| compound | symmetry | method | calculated density [g cm⁻³] | ⟨dNN⟩ [Å] | a [Å] | cell parameter along the b axis [Å] | unit cell dimension c [Å] | lattice angle β of the conventional cell [degrees] |
|---|---|---|---|---|---|---|---|---|
| TiSiCO6 | P2 | PBEsol | 2.540 | 1.506 | 4.760 | 5.535 | 5.088 | 116.2 |